Calculated properties

We ran r²SCAN+rVV10 on TlIBr (I4/mmm) and found that its atomic volume is 34.7 Å^3/atom.
We ran the Wannier-Mott model (on r²SCAN's masses and permittivity) on BaGa$_{2}$Cl$_{4}$ (P4/mmm) and found that its effective Bohr radius of the Mott-Wannier exciton is 10.8 Å and its exciton binding energy E$_{b}$ (Wannier–Mott model) is 0.168 eV.
We ran r2SCAN on NaOs$_{3}$O$_{9}$ (P4/mmm) and found that its site magnetic moment (max.) is 0.46 μB, its net magnetization is 0.00 T, its abs(P(E$_{F}$)) is 0.0 % and its magnetic energy difference ΔE = E$_{other}$ − E$_{FM}$ (lowest-energy other order) is -22 meV per magnetic atom.
We ran r²SCAN, static, by perturbation theory on lithium tetrahydroborate (LiBH$_{4}$) (I$\bar{4}$) and found that its powder-averaged static SHG coefficient is 0.24 pm/V and its max. static d$_{eff}$ (all polarizations parallel) is 0.33 pm/V.